First-principles data

| compound | system | functional | remark | ¹¹⁵In NQCC (C_Q) [MHz] | quadrupole asymmetry parameter η |
|---|---|---|---|---|---|
| a-InGaZnO4 at a low density of 4.75 g/cm³ | In atom (with a share of the trapped electrons; neighbours O at 2.04, 2.12 and 2.17 Å; nearest metal In at 2.77 Å; 2.07 Å from the defect) at an O vacancy (charge 0; the missing O was bonded to 2 In and 1 Zn; nearest metals In at 2.1 Å, In at 2.2 Å, Zn at 2.5 Å, Zn at 2.8 Å and Zn at 3.6 Å) | LAK on r2SCAN geometries | such values missed their lab check, which had only other elements; a learned potential made the glass | -310 | 0.18 |